* CHCHCCHCH* → CHCHC* + C<sub>2</sub>H<sub>2</sub>* on Mo(110): harmonic transition-state theory on RPBE//rev-vdW-DF2 log10(k<sub>1</sub>/s⁻¹), forward step, T = 200 °C 6.9, log10(k<sub>1</sub>/s⁻¹), forward step, T = 300 °C 8.0, log10(k<sub>1</sub>/s⁻¹), forward step, T = 400 °C 8.8, log10 of the reverse rate constant in s⁻¹ at 300 °C, per site at unit coverages 0.8
* the reaction cyclo[CH(CH2CH3)CH2CH2CH2CH2]* → cyclo[C(CH2CH3)CH2CH2CH2CH2]* + H* on Ru(10-15): harmonic transition-state theory on r2SCAN+rVV10//rev-vdW-DF2 (remark: the same calculation in rev-vdW-DF2 missed its lab check on barriers) log10(k<sub>1</sub>/s⁻¹), forward step, T = 200 °C 8.8, log10(k<sub>1</sub>/s⁻¹), forward step, T = 300 °C 9.4, log10(k<sub>1</sub>/s⁻¹), forward step, T = 400 °C 9.9, log10 of the reverse rate constant in s⁻¹ at 300 °C, per site at unit coverages 4.8, base-10 logarithm of the reactive sticking coefficient at 300 °C 0.0